First-principles data

According to PBE+D3(BJ), Ag3AuI4 in P3m1 (-1% biaxial strain in the (0001) plane) has a strain energy of 1.124 meV atom⁻¹ and a ⟨σ$_{∥}$⟩ (tension positive) of -0.583 GPa. According to SevenNet-l3i5 (machine-learned potential), InAl$_{5}$ in #12 (under uniaxial strain of +4.5% in the [001] direction) has a strain energy of 2.878 meV atom⁻¹ and a uniaxial stress (tension positive) of 0.859 GPa. At the PET-MAD-S 1.6 (machine-learned potential) level, AuInO3 in C2/c (-1% biaxial strain in the (010) plane) shows a strain energy of 1.689 meV atom⁻¹ and a ⟨σ$_{∥}$⟩ (tension positive) of -2.117 GPa. According to PBE, LuF$_{3}$ in #164 (under uniaxial strain of -3.6% in the [0001] direction) has a strain energy of 20.00 meV atom⁻¹ and a uniaxial stress (tension positive) of -13.10 GPa.